{"compound": "B2Te5 (100) surface", "space_group": "I4/m", "system": "11.5 Å film", "method": "PBEsol", "valence band maximum below the vacuum level [eV]": 5.0}
{"compound": "InTeI", "space_group": "P21/c", "system": "two-dimensional structure, 2 layers", "method": "r2SCAN+D3(BJ)", "valence band maximum below the vacuum level [eV]": 6.1}
{"compound": "AlGaPSb (11-20) surface", "space_group": "P3m1", "system": "8.2 Å film", "method": "HSE06", "valence band maximum below the vacuum level [eV]": 5.4}
{"compound": "SnNaN (11-20) surface", "space_group": "P63mc", "system": "10.0 Å film", "method": "LDA", "valence band maximum below the vacuum level [eV]": 3.6}
{"compound": "baddeleyite-type HfO2 (010) surface", "system": "5.2 Å film", "method": "PBE", "valence band maximum below the vacuum level [eV]": 3.8}
{"compound": "SrCaSbI", "space_group": "P4/mmm", "system": "(110) surface, 9.9 Å film", "method": "PBEsol", "valence band maximum below the vacuum level [eV]": 3.5}
{"compound": "stishovite (SiO2)", "system": "(100) face, 8.4 Å film", "method": "r2SCAN+rVV10", "valence band maximum below the vacuum level [eV]": 9.2, "expt.": "SiO2 (amorphous): ionisation energy 9.4 eV"}
{"compound": "SnMg2SiN4 (100) surface", "space_group": "I-4", "system": "11.8 Å film", "method": "PBE+D3", "valence band maximum below the vacuum level [eV]": 5.3}
{"compound": "monoclinic Ga2O3 (100) surface", "system": "6.0 Å film", "method": "PBEsol", "valence band maximum below the vacuum level [eV]": 7.1}
{"compound": "Sn2SSe", "space_group": "Pmn21", "system": "(100) surface, 6.2 Å film", "method": "HSE06", "valence band maximum below the vacuum level [eV]": 5.4}
{"compound": "Pb2SSe", "space_group": "P4mm", "system": "(110) surface, 12.3 Å film", "method": "LDA", "valence band maximum below the vacuum level [eV]": 4.9}
{"compound": "Al3P2As (11-20) surface", "space_group": "P3m1", "system": "9.8 Å film", "method": "HSE06@PBE", "valence band maximum below the vacuum level [eV]": 6.0}
{"compound": "SrBaF2I2 (11-20) surface", "space_group": "R-3m", "system": "8.5 Å film", "method": "PBEsol", "valence band maximum below the vacuum level [eV]": 5.6}
{"compound": "Sn2TiS6", "system": "substitutional Hf on the Sn site in a sheet, 1 in 6", "method": "SCAN", "remark": "doubtful: the cells may differ in a second way, such as a distortion that only some of them made, so their differences needn't come from the stated change", "valence band maximum below the vacuum level [eV]": 6.8}
{"compound": "Ga2RbCsS4 (100) surface", "space_group": "C2", "system": "14.1 Å film", "method": "PBE", "valence band maximum below the vacuum level [eV]": 5.0}
{"compound": "Cd3Se2Te (10-10) surface", "space_group": "P63mc", "system": "11.4 Å film", "method": "r2SCAN", "valence band maximum below the vacuum level [eV]": 5.6}